Simulation summary

Calculations on the etch step (*Si)SiCl3 + Cl(g) → *Si• + SiCl4(g) (Cl• breaking the last Si-Si back bond; once the site has reacted with 2 Cl2; Ge in place of one of the site's Si neighbours) on Si(100) 2×1 with both atoms of every dimer bearing one Cl (periodic surface cell, 1.18 nm² in area) with HSE06-D3(BJ)//r²SCAN+rVV10 with a CCSD(T) cluster correction (remark: this method missed its lab check on barriers; a lower path may exist; includes the strain of a crowded layer; semilocal DFT tends to lower or remove radicals' barriers) yield an activation barrier (from the adsorbed state) of 0.73 eV.
With transition-state theory on r²SCAN+rVV10, we obtain for the reaction MoCl5 → MoCl4* + Cl* at a full inhibitor layer of 1-hexene (bound by BuCHCH2 → C6H11* + ½ H2; 3.4 per nm²), less one molecule per cell, on W (110), bare (1.48 nm² supercell, gas pressure 10 Pa) (remark: not checked against measurements; an unconfirmed saddle; the inhibitors move aside, over an unknown barrier; the product can fall back, so it assumes a further step that takes 1 s; with estimated vibrations) a log10 of the net rate per site in s⁻¹, ignoring competing reactions (250 °C) of 0.8, a log10 of the net rate per site in s⁻¹, ignoring competing reactions (400 °C) of 0.8 and a log10 of the net rate per site in s⁻¹, ignoring competing reactions (550 °C) of 0.8.
With r²SCAN ΔSCF on r²SCAN+rVV10 geometries, we obtain for an O atom (in CO; bonded to C) of reacted Cr(CO)6 (split into C5CrO5 (on Al and Ru) and CO (on Al and Ru)) on bare RuAl(110) (coverage 1.00 per nm²) (remark: not checked against measurements; other products may be lower) a core-level O 1s binding-energy shift (relative to O bonded to C in gaseous Cr(CO)6, after adding the adsorbate-free surface's work function) of -4.45 eV, an initial-state part of the O 1s shift (relative to O bonded to C in gaseous Cr(CO)6, after adding the adsorbate-free surface's work function) of -1.33 eV and a final-state (screening) part of the O 1s shift (relative to O bonded to C in gaseous Cr(CO)6, after adding the adsorbate-free surface's work function) of -3.12 eV.
Calculations on a Cl atom (bonded to S; one of 2 alike) of intact adsorbed SOCl2 on bare Rh(111) (coverage 1.01 per nm²) with RPBE ΔSCF on r²SCAN+rVV10 geometries (remark: not checked against measurements; at best metastable, as a reacted form is lower) yield a core-level Cl 2p3/2 binding-energy shift (relative to Cl bonded to S in gaseous SOCl2, after adding the adsorbate-free surface's work function) of -3.79 eV.
With r²SCAN+rVV10, we obtain for a Cl atom (bonded to Ta; accepting an H bond from N; one of 4 alike) of intact adsorbed TaCl5 on β-Si3N4 (0001) facet functionalized with NH2 at 6.0/nm² and NH at 6.0/nm² (coverage 0.67 × 10¹⁴ cm⁻²) (remark: a bond of the surface opens) a bond length Cl-Ta of 2.37 Å, a hydrogen-bond length from H to its acceptor (accepted from N) of 2.47 Å and a height above the adsorbate-free surface's top heavy atom of 2.0 Å.
With HSE06 hybrid DFT, we obtain for Se on As's site in zinc-blende GaAs (F-43m) (with the pure elements as reservoirs) (remark: not checked against measurements) a formation energy with Fermi level in mid gap of -0.17 eV, a most stable charge with Fermi level in mid gap of 1 e and a formation energy with Fermi level at valence band top (charge +1) of -0.85 eV.
With PBEsol on r²SCAN+rVV10 geometries, we obtain for a free-standing (10-10) film of 12 cation layers cut from α (corundum, R-3c) Al2O3 (indexed on a 4.8 × 4.8 × 13.0 Å cell, with 9 H2O taken up on each face per 62 Å² cell) (remark: not checked against measurements; some molecules are loosely bound and turn easily; sensitive to the arrangement of H) a magnitude of the difference between its faces' vacuum levels of 0.01 eV.
With a collision-limit estimate on ωB97M(2)//PBE0-D3(BJ), we obtain for the gas-phase reaction SbMe2Ph → SbMe2 + Ph (remark: not checked against measurements) a log10 of an upper bound on the high-pressure rate constant in s⁻¹ (200 °C) of -14.0, a log10 of an upper bound on the high-pressure rate constant in s⁻¹ (300 °C) of -8.3 and a log10 of an upper bound on the high-pressure rate constant in s⁻¹ (400 °C) of -4.2.
With DD-PBE0, we obtain for interstitial oxygen in amorphous InGaZnO4 (at a site where it rests at charge 0 as a peroxide ion, with O bonded to Ga at 1.86 Å, and O bonded to Zn at 2.01 Å, In at 2.15 Å, Fermi level at the conduction band minimum, against ½O2) (remark: a learned potential made the glass; not checked against measurements, and a related check on crystals missed; a single hole may be bound too weakly; one site in one model) a formation energy (charge -1) of -0.12 eV.
With r²SCAN+rVV10//rev-vdW-DF2, we obtain for cyclo[CH2CH2CH2CH2CH2CH2]* → cyclo[CH2CH2CH2CH2CH2CH]* + H* on Ru(10-11) (remark: the same calculation in rev-vdW-DF2 missed its lab check) an activation barrier from the adsorbed reactant of 0.56 eV and an energy of the transition state relative to the gas-phase reactant of -0.34 eV.
Calculations on the reaction Ru(tmm)(CO)3 → Ru(tmm)(CO)2* + CO* (Ru(tmm)(CO)3 = tricarbonyl(trimethylenemethane)ruthenium) at a full inhibitor layer of aniline (bound by aniline → C6H6N* + ½ H2; 5.4 per nm²), less one molecule per cell, on Cu (111), bare (1.48 nm² supercell, gas pressure 10 Pa) with transition-state theory on optB88-vdW//r²SCAN+rVV10 (remark: not checked against measurements; a surface atom is drawn up, over an unknown barrier; from a constrained structure, not a true saddle; with estimated vibrations) yield a log10 of the rate constant of the reaction from the adsorbed state in s⁻¹ (250 °C) of -15.4.
Calculations on the reaction O-H* + MoCl5 → O-MoCl4* + HCl at a full inhibitor layer of bis(dimethylamino)dimethylsilane (bound by SiMe2(NMe2)2 + H* → SiC4H12N* + C2H7N; 0.7 per nm²) on methylated amorphous SiO2 with 2.8 Si-CH3/nm² and 1.4 OH/nm² (model of SiOCH) (1.45 nm² supercell, gas pressure 10 Pa) with transition-state theory on optB88-vdW//r²SCAN+rVV10 (remark: not checked against measurements; its electronic state is in doubt; one patch of a glass that a learned potential made; the slab may have a lower form; with estimated vibrations) yield a log10 of the reverse rate constant in s⁻¹ (400 °C) of 4.5 and a log10 of the reaction probability per collision (400 °C) of -14.9.
With scalar-relativistic PBE0, we obtain for an isolated Rh⁰–Hf⁰ atom pair (lowest-energy state found, with respect to the isolated atoms) (remark: not checked against measurements) an interaction energy (0.8 Å apart) of 620.0 eV, an interaction energy (0.9 Å apart) of 362.0 eV and an interaction energy (1 Å apart) of 213.9 eV.
With optB88-vdW//rev-vdW-DF2, we obtain for atomic oxygen adsorbed on platinum (111) (remark: the same calculation in rev-vdW-DF2 missed its lab check) a formation energy (against H2O(g) and H2(g)) of 1.05 eV.
Calculations on vacancy-compensated Nd-doped Pca2₁ ZrO2, Nd on 6.25% of cation sites and vacancies on 1.56% of O sites (single-domain (001) epitaxial film at +2% in-plane biaxial strain, single Zr30Nd2O63 SQS, 1 ∥ long axis, 3 ∥ polarization defined relative to the fluorite phase) with r2SCAN meta-GGA (remark: not checked against measurements) yield an elastic constant C44 of 73 GPa, an elastic constant C55 of 44 GPa and an elastic constant C66 of 78 GPa.
With scalar-relativistic LDA, we obtain for an isolated pair of neutral Ar and Sn atoms (lowest electronic state found, relative to the separate atoms) (remark: not checked against measurements) an interaction energy (1.2 Å apart) of 69.30 eV, an interaction energy (1.3 Å apart) of 47.58 eV, an interaction energy (1.4 Å apart) of 32.48 eV, an interaction energy (1.5 Å apart) of 22.04 eV, an interaction energy (1.6 Å apart) of 14.89 eV and an interaction energy (1.8 Å apart) of 6.675 eV.
With optB88-vdW//rev-vdW-DF2, we obtain for the reaction SiClI2* → SiI2* + Cl* on Si-terminated C49-TiSi2(021) (axes a < c < b) (remark: the same calculation in rev-vdW-DF2 missed its lab check; the surface itself rearranges; an adsorbate has partly split; the barrier may be far too high, as the path may not begin at the reactant's lowest pose) an activation barrier from the adsorbed reactant of 0.67 eV.
With ωB97M-V/SMD//B3LYP-D4 with no outer waters, we obtain for [NbF7]²⁻ dissolved in water (capped trigonal prismatic, singlet) a lowest Wiberg bond order from Nb to F of 0.56 and a highest Wiberg bond order from Nb to F of 0.62.
Calculations on the gas-phase dissociative electron attachment e⁻ + SiH3(OH) → SiH2(OH)⁻ + H with B2GP-PLYP-D3(BJ)//ωB97X-D3(BJ) (remark: not checked against measurements) yield a thermochemical threshold energy at 0 K of 2.81 eV.
With harmonic transition-state theory on r²SCAN+rVV10//rev-vdW-DF2, we obtain for the reaction Al(CH3CH(CH2)CH3)(EtCp)* → Al(CH3CH(CH2)CH3)* + (EtCp)* on Al/Ni-terminated NiAl(110) (remark: the same calculation in rev-vdW-DF2 missed its lab check on barriers) a log10 of the forward rate constant in s⁻¹ (200 °C) of 9.8, a log10 of the forward rate constant in s⁻¹ (300 °C) of 10.2, a log10 of the forward rate constant in s⁻¹ (400 °C) of 10.5 and a log10 of the backward rate constant in s⁻¹ (300 °C, per site at unit coverages) of 8.4.
With harmonic transition-state theory on RPBE//rev-vdW-DF2, we obtain for HCOOH(ads) → CHOH(ads) + O(ads) on Mo(110) at a F precoverage of 7.1 nm⁻² (slab area 1.12 × 10⁻¹⁴ cm² per cell) (remark: the layer rearranges into a higher form than its reference, and a lower one may exist; the barrier may be too high, as the path starts above the reactants' lowest state) a log10 of the forward rate constant in s⁻¹ (200 °C) of 10.9, a log10 of the forward rate constant in s⁻¹ (300 °C) of 11.3, a log10 of the forward rate constant in s⁻¹ (400 °C) of 11.6 and a log10 of the backward rate constant in s⁻¹ (300 °C, per site at unit coverages) of 5.3.
Calculations on the reaction SiH4* → SiH3* + H* on Si-terminated tetragonal MoSi2(112) precovered with 4.0 N(CH3)2 per nm² (1.24 nm² cell) with rev-vdW-DF2 (remark: this method missed its lab check on clean surfaces' barriers; an adsorbed state may be short-lived; the saddle has no imaginary mode on a rigid slab) yield a reverse activation barrier from the separately adsorbed products of 1.35 eV.
Calculations on the reaction Ir(Me-amd)* + O* → Ir(CH3NC(CH3)NCH2)* + OH* on Ir(111) (Me-amd: N,N'-dimethylacetamidinate) with harmonic transition-state theory on rev-vdW-DF2 (remark: this method missed its lab check on barriers) yield a log10 of the forward rate constant in s⁻¹ (200 °C, per site at unit coverages) of 0.1, a log10 of the forward rate constant in s⁻¹ (300 °C, per site at unit coverages) of 2.3, a log10 of the forward rate constant in s⁻¹ (400 °C, per site at unit coverages) of 3.9 and a log10 of the backward rate constant in s⁻¹ (300 °C, per site at unit coverages) of 4.0.
With r²SCAN+rVV10, we obtain for a substrate-free ZrO2 film 5 cation layers thick, cut parallel to the (111) plane of the cubic Fm-3m crystal (at +1.5% biaxial strain, bare, held to its symmetry) (remark: not checked against measurements; keeps its phase only while its symmetry is held) a surface energy (mean of both faces, relative to the equally strained crystal) of 1.40 J/m², an energy relative to the bulk monoclinic (P21/c) phase without strain of 553.2 meV per cation, an energy above the lowest structure found for this film of 55 meV per cation and a magnitude of the difference between its faces' vacuum levels of 0.00 eV.